First-principles data

rhombohedral CaZrSb2 [R3m, rhombohedral]; HSE06; volume 28.5 Å^3/atom